Crystal & Space group & Method & Result \\
\hline
Cl1 Cu6 Ga1 O8 & Fm3̄m & r2SCAN & 3d orbital population per Cu atom (occupied states) 9.2; mean energy of the filled copper 3d states measured from the valence band edge -2.99 eV; 4s orbital population per Ga atom (occupied states) 0.6; mean energy of the filled gallium 4s states measured from the valence band edge -6.32 eV; 4p orbital population per Ga atom (occupied states) 0.7; mean energy of the filled gallium 4p states measured from the valence band edge -4.81 eV \\
C4H8CoO7 & P-1 & r2SCAN+U+rVV10 shifted to the HSE06 gap & threshold energy for direct absorption of 1 per micrometer 3.64 eV; computed absorption edge offset above E_g 0.05 eV; threshold energy for direct absorption of 10 per micrometer 4.70 eV; α_dir(589 nm) 0.00 per μm; ideal solar conversion efficiency of a 0.5 micron thick PV cell without phonon-assisted absorption 0.6 % \\
Ba2 Mg1 Se5 Sn1 & Cmc2₁ & r2SCAN+rVV10 & minimum Sn–Se interatomic distance 2.51 angstrom; minimum Mg–Se interatomic distance 2.56 angstrom; minimum Ba–Se interatomic distance 3.18 angstrom \\
Bi1 I4 Li1 & P2/m & r2SCAN+rVV10 shifted to the HSE06 gap & static refractive index n(0) 2.47; ε_∞ 6.10; refractive index at 589 nm 2.71; Δn (long-wavelength limit) 0.092; optical birefringence at 589 nm 0.138; threshold energy for direct absorption of 1 per micrometer 2.77 eV \\